Simulation summary

Crystal  Symmetry  Theory  Remark  Energy of mixing from CdO and ZnO in the Fm-3m structure [meV/atom]
Zn3CdO4  Pm-3m  r²SCAN  doubtful: the cell and its end members may not have kept one structure  100.5
cubic ordered Zn0.25Cd0.75O  No. 221  MACE-MPA-0 (machine-learned potential)  doubtful: the cell and its end members may not have kept one structure  66.47